Computed values

When Cd4S3O [P-43m, No. 215] is calculated with PBEsol, the alloy formation enthalpy from the F-43m parent compounds CdO and CdS is 39.89 meV/atom.
We ran r²SCAN+D3(BJ) on a two-dimensional (2D) nanosheet of SiH [P-3m1, No. 164] (number of layers: 2) and found that its IP is 5.3 eV.
We ran PBEsol on bismuth substituting for magnesium (site 2 of 2) in magnesium zirconium tin oxide (Mg4ZrSnO8) [P2/m, No. 10] (doped with 25% bismuth) (remark: doubtful) and found that its total spin moment per cell is 0.151 Bohr magnetons and its maximum local spin moment is 0.073 Bohr magnetons.
When the (11-20) face of gallium vanadium carbide (GaVC2) [P3m1, No. 156] (5.1 Å slab) is calculated with PBE, the E_vac − EF is 4.4 eV.